DFT results

- Hf3SiO8 (space group Immm), +1.6% uniaxial strain along [010]: GGA-PBE calculated smallest direct gap 2.725 eV
- SnWO<sub>5</sub> (space group Cc), at 4 GPa: MS2 mean electron effective mass 1.31 electron masses
- Al<sub>3</sub>Ga<sub>2</sub>N<sub>3</sub>As<sub>2</sub> (space group Cm): PET-OMat-S (machine-learned potential) bulk modulus 83 GPa
- WMoSe<sub>2</sub>Te<sub>2</sub> (space group P-6m2), +2.4% biaxial strain in the (0001) plane, other dimensions held: DFT-LDA energy relative to the unstrained cell 15.47 meV/atom, mean in-plane stress, positive in tension 4.582 GPa
- Ag3Cu3Sn2 (space group Pm): PET-OMat-S (machine-learned potential) lowest optical phonon at the zone centre (negative if imaginary) 49.80 cm⁻¹
- LaAlO<sub>3</sub> (space group P3m1): SevenNet-l3i5 (machine-learned potential) formation energy -2.78 eV per atom [experimental value: LaAlO3 (perovskite, R-3c): formation enthalpy -1801.6 kJ/mol (298 K)]
- Al<sub>3</sub>As<sub>2</sub>Sb (space group P3m1): RPBE mean electron effective mass 0.09 electron masses
- Cr<sub>3</sub>MnSi<sub>4</sub> (space group R3), -1.6% biaxial strain in the (0001) plane: DFT-LDA volume 11.1 Å³ per atom